Crystal; Space group; Case; Functional; Remark; Result
a-InGaZnO₄ at a low density of 4.75 g/cm³; -; "O atom (neighbours Ga at 1.82 Å (which has 4 O), In at 2.10 Å (4 O), In at 2.23 Å (5 O); 3.16 Å from the defect) at an O vacancy (charge +2; the missing O was bonded to 1 In and 2 Zn; nearest metals In at 2.3 Å, Zn at 2.5 Å, Zn at 2.8 Å, Ga at 3.2 Å and Ga at 3.4 Å)"; LAK ΔSCF on r2SCAN geometries; "not checked against measurements; a learned potential made the glass; without the cell's charged background, about 0.2 eV higher per unit of positive charge"; core-level O 1s binding-energy shift (relative to its element's mean in the defect-free film) 0.46 eV
hydroxylated monoclinic HfO2(-111), with 2.3 terminal OH and 2.3 bridging OH per nm²; -; "O atom (in C5MoO5; bonded to C; O-C 1.14 Å; one of 2 alike) of the adsorbed product of the step Mo(CO)6 → Mo(CO)5* + CO, coverage 0.76 per nm²"; r2SCAN ΔSCF on r2SCAN+rVV10 geometries; "not checked against measurements; the product may have lower forms"; "core-level O 1s binding-energy shift (relative to O bonded to C in gaseous hexacarbonylmolybdenum) -1.14 eV; initial-state part of the O 1s shift (relative to O bonded to C in gaseous hexacarbonylmolybdenum) -0.15 eV; final-state (screening) part of the O 1s shift (relative to O bonded to C in gaseous hexacarbonylmolybdenum) -0.99 eV"
α-quartz SiO₂; #154; H-O pair (Hᵢ–Oᵢ), charge -1, atom: O with 2 Si at 1.58 to 1.72 Å, part of the defect; PBEsol ΔSCF on r2SCAN geometries; such values missed their lab check; core-level O 1s binding-energy shift (relative to the perfect crystal) -2.55 eV
La-doped HfO2/SiO2 on Si(001); -; "O atom (bonded to 2 Si at 1.64 to 1.71 Å and 1 La at 2.67 Å; at the SiO2/HfO2 interface nearest the channel's upper face) in a stack"; PBEsol ΔSCF on HSE06 geometries; "atoms' shifts narrowly missed their lab check; one small model of the interface"; "core-level O 1s binding-energy shift (relative to the mean line inside the amorphous SiO2 on the channel's upper face) 0.07 eV; initial-state part of the O 1s shift (relative to the mean line inside the amorphous SiO2 on the channel's upper face) 0.34 eV; final-state (screening) part of the O 1s shift (relative to the mean line inside the amorphous SiO2 on the channel's upper face) -0.27 eV"
SiO2 on Si(001); -; "O atom (bonded to 1 H at 0.98 Å and 1 Si at 1.60 Å with an angle of 122°; 3.2 Å from the defect's centre; 3.9 Å into the amorphous SiO2 from the interface) at a Si dangling bond (backed by three O) with added NH2 (charge 0; 2.7 Å into the amorphous SiO2 from the interface) in a stack"; r2SCAN ΔSCF on HSE06 geometries; "atoms' shifts narrowly missed their lab check; one small model of the interface"; core-level O 1s binding-energy shift (relative to the mean line inside the amorphous SiO2 without the defect) -0.58 eV